First-principles data

LaRh2B2N (I4/mmm, no. 139) was studied in LAK, where its atomic volume equals 13 Å³/atom.
Ru4RhAl (P-6m2, no. 187) was studied in PET-MAD-S 1.6 (machine-learned potential), where its Voigt–Reuss–Hill shear modulus equals 128.8 GPa, its E_VRH equals 326.7 GPa, its elastic stiffness coefficient c11 equals 417.2 GPa, its elastic stiffness coefficient c12 equals 150.0 GPa, its elastic stiffness coefficient c13 equals 124.1 GPa and its elastic stiffness coefficient c33 equals 481.4 GPa.
FeMnO3 (R-3, no. 148) was studied in r2SCAN, where its lowest optical-branch frequency at the BZ center (negative for an imaginary mode) equals 92.00 cm^-1.
Within PET-OMAD-S+D3(BJ) (machine-learned potential), Ga5AlSb6 (P3m1, no. 156) is found to have a lattice thermal conductivity at room temperature, averaged over x, y and z of 18.21 W m-1 K-1, a 300 K lattice thermal conductivity (LTC) transverse to the c axis of 19.46 W m-1 K-1, a lattice thermal conductivity parallel to c (300 K) of 15.72 W m-1 K-1 and a directionally averaged lattice thermal conductivity at room temperature without isotope scattering of 18.61 W m-1 K-1.